Computed values

GGA-PBEsol predicts that AgAl<sub>3</sub>P<sub>2</sub>Te<sub>2</sub> in P-4m2 (remark: doubtful) has an average high-frequency dielectric constant of 9.060, a directionally averaged lattice thermal conductivity κ<sub>L</sub> at 300 K of 3.063 W m-1 K-1, a κ<sub>L</sub> (⊥ c, 300 K) of 4.117 W m-1 K-1, a lattice thermal conductivity parallel to c (300 K) of 0.955 W m-1 K-1, an average lattice thermal conductivity of the isotopically pure crystal at 300 K of 3.086 W m-1 K-1 and a n<sub>∞</sub> (orientational average) of 3.010. GGA-PBEsol predicts that Hg<sub>2</sub>MgS<sub>3</sub> in Cmc2<sub>1</sub> (remark: doubtful) has an average high-frequency dielectric constant of 7.333 and a n<sub>∞</sub> (orientational average) of 2.708. GGA-PBEsol predicts that SbSO3F in P21/m has an average high-frequency dielectric constant of 3.450 and a n<sub>∞</sub> (orientational average) of 1.857. r²SCAN+D3(BJ)-ATM predicts that La<sub>2</sub>Se<sub>4</sub>Sn in C2/m has an average high-frequency dielectric constant of 8.009 and a n<sub>∞</sub> (orientational average) of 2.830. GGA-PBEsol predicts that AuSiAs in R3m (+1.5% uniaxial strain along [11-20]) (remark: doubtful) has an average high-frequency dielectric constant of 13.39 and a n<sub>∞</sub> (orientational average) of 3.660. GGA-PBEsol gives Cd<sub>5</sub>MgTe<sub>6</sub> in R3 (remark: doubtful) an average high-frequency dielectric constant of 7.940 and a n<sub>∞</sub> (orientational average) of 2.818. r²SCAN+D4 gives Cd<sub>2</sub>MgTe<sub>4</sub>Zn in Pm an average high-frequency dielectric constant of 6.745 and a n<sub>∞</sub> (orientational average) of 2.597. GAM predicts that KYS2 in R-3m has an average high-frequency dielectric constant of 4.490, a n<sub>∞</sub> (orientational average) of 2.119 and a birefringence Δn (n<sub>e</sub> − n<sub>o</sub>) of -0.259. r²SCAN predicts that As<sub>2</sub>BeCs<sub>2</sub>Rb<sub>2</sub> in R-3m (remark: doubtful) has an average high-frequency dielectric constant of 4.415 and a n<sub>∞</sub> (orientational average) of 2.101. DFT-LDA gives CsLiZnTe2 in I-4m2 an average high-frequency dielectric constant of 6.276, a n<sub>∞</sub> (orientational average) of 2.505 and a birefringence Δn (n<sub>e</sub> − n<sub>o</sub>) of -0.244. r²SCAN gives Al<sub>3</sub>Br<sub>2</sub>Hg<sub>3</sub>IS<sub>3</sub> in P31m an average high-frequency dielectric constant of 5.052 and a n<sub>∞</sub> (orientational average) of 2.248. r²SCAN predicts that Ga3ScO6 in R-3 has an average high-frequency dielectric constant of 4.213, a n<sub>∞</sub> (orientational average) of 2.053 and a birefringence Δn (n<sub>e</sub> − n<sub>o</sub>) of -0.028.